LDA run on tetragonal Pt2CuZn(100) surface [I4/mmm, No. 139], 9.9 Å thick film (remark: doubtful: it includes the strain energy of another functional's geometry) finished: surface energy = 2.14 J m⁻²
optPBE-vdW run on tetragonal HfNb2VC4(100) surface [I4/mmm, No. 139], 8.9 Å thick film (remark: doubtful: it includes the strain energy of another functional's geometry) finished: surface energy = 1.51 J m⁻²
HISS run on hexagonal Ca2Mg3Ag(10-10) surface [P63/mmc, No. 194], 15.8 Å thick film (remark: doubtful: it includes the strain energy of another functional's geometry) finished: surface energy = 0.67 J m⁻²
SevenNet-l3i5 (machine-learned potential) run on BaNiZnAs2 [I-4m2], (100) surface, 8.2 Å film finished: surface energy = 0.35 J m⁻²
PBEsol run on SrHOBr [C2/m], (010) surface, 10.6 Å film finished: surface energy = 0.42 J m⁻²
SevenNet-0 (machine-learned potential) run on orthorhombic Cs3AuGe4(100) surface [Pmmn, No. 59], 14.2 Å thick film finished: surface energy = 0.10 J m⁻²
r2SCAN run on Ni2Se3 [R-3c], (10-11) surface, 10.0 Å film finished: surface energy = 0.61 J m⁻²
HSE12 run on trigonal CeTi2O6(11-20) surface [P-31m, No. 162], 7.6 Å thick film (remark: doubtful: it includes the strain energy of another functional's geometry) finished: surface energy = 1.14 J m⁻²
HSE06 run on orthorhombic Sc2InN3(001) surface [Pmmn, No. 59], 9.6 Å thick film (remark: doubtful: it includes the strain energy of another functional's geometry) finished: surface energy = 1.95 J m⁻²
HSE06 run on orthorhombic YFeO3 [Pnma], (001) surface, 7.7 Å film (remark: doubtful: it includes the strain energy of another functional's geometry) finished: surface energy = 0.55 J m⁻²
HSE03 run on Au2Ag3Cu2 [Cmmm], (100) surface, 10.2 Å film (remark: doubtful: it includes the strain energy of another functional's geometry) finished: surface energy = 0.96 J m⁻²
HISS run on rhombohedral PbSnPo2(11-20) surface [R-3m, No. 166], 4.6 Å thick film (remark: doubtful: it includes the strain energy of another functional's geometry) finished: surface energy = 0.16 J m⁻²
HSEsol run on Au4Ag3In2 [C2/m], (001) surface, 8.4 Å film (remark: doubtful: it includes the strain energy of another functional's geometry) finished: surface energy = 1.10 J m⁻²
WC run on monoclinic FeF2 (iron(II) fluoride) [C2/m, No. 12], (110) slab, 6.5 Å thick film (remark: not the ground state; doubtful: it includes the strain energy of another functional's geometry) finished: surface energy = 0.48 J m⁻²
r2SCAN run on tetragonal LaCu2Zn4(101) surface [I4/mmm, No. 139], 8.0 Å thick film finished: surface energy = 1.40 J m⁻²
r²SCAN+SOC run on tetragonal Zr2WSi2(100) surface [P4/mbm, No. 127], 13.3 Å thick film finished: surface energy = 2.66 J m⁻²
r2SCAN run on YZr3C2S2 [P3m1], (11-20) surface, 6.9 Å film finished: surface energy = 2.08 J m⁻²
HISS run on AgCdInS3 [Cm], (010) surface, 8.1 Å film (remark: doubtful: it includes the strain energy of another functional's geometry) finished: surface energy = 0.41 J m⁻²
PBEsol run on rhombohedral InBiSe2(10-10) surface [R-3m, No. 166], 3.7 Å thick film finished: surface energy = 0.48 J m⁻²
rev-vdW-DF2 run on tetragonal HfTa3WC5(110) surface [I4mm, No. 107], 4.5 Å thick film (remark: doubtful: it includes the strain energy of another functional's geometry) finished: surface energy = 2.06 J m⁻²
PET-MAD-S 1.6 (machine-learned potential) run on hexagonal MgRuAs(10-10) surface [P-62m, No. 189], 17.3 Å thick film finished: surface energy = 1.49 J m⁻²
HSE06 run on rhombohedral ScSnO2(11-20) surface [R-3m, No. 166], 8.0 Å thick film (remark: doubtful: it includes the strain energy of another functional's geometry) finished: surface energy = 1.02 J m⁻²
r2SCAN run on Hf4CN3 [P-3m1], (10-10) surface, 10.9 Å film finished: surface energy = 2.43 J m⁻²
SevenNet-l3i5 (machine-learned potential) run on tetragonal SrPd2Si2(100) surface [I4/mmm, No. 139], 4.3 Å thick film finished: surface energy = 0.76 J m⁻²
r2SCAN run on trigonal Ti2Ni3Cu(11-20) surface [P-3m1, No. 164], 4.1 Å thick film finished: surface energy = 1.93 J m⁻²
r2SCAN run on AgSbTe2 [C2/m], (010) surface, 6.5 Å film finished: surface energy = 0.44 J m⁻²
MACE-MPA-0 (machine-learned potential) run on tetragonal ordered Ta0.875Nb0.125(100) surface [I4/mmm, No. 139], 9.3 Å thick film finished: surface energy = 2.18 J m⁻²
optB88-vdW run on tetragonal Rh5Pt3(110) surface [P4/mmm, No. 123], 5.7 Å thick film (remark: doubtful: it includes the strain energy of another functional's geometry) finished: surface energy = 2.40 J m⁻²
LDA run on rhombohedral V2CS(11-20) surface [R-3m, No. 166], 7.6 Å thick film (remark: doubtful: it includes the strain energy of another functional's geometry) finished: surface energy = 2.66 J m⁻²
PET-MAD-S 1.6 (machine-learned potential) run on KAsF6 [R-3m], (11-20) surface, 7.5 Å film finished: surface energy = 0.12 J m⁻²
r2SCAN run on CaMnFeSi2 [I-4m2], (100) surface, 5.8 Å film finished: surface energy = 1.54 J m⁻²
MACE-MPA-0+D3(BJ) (machine-learned potential) run on tetragonal PbCdZn2Se4(100) surface [I-4, No. 82], 15.3 Å thick film finished: surface energy = 0.40 J m⁻²